DFT results

formula  space group  method  fractional change in magnetic moment per fractional change in volume  hydrostatic bulk modulus [GPa]
La$_2$MnPt$_4$Si$_3$  P-4m2  r2SCAN  0.49  142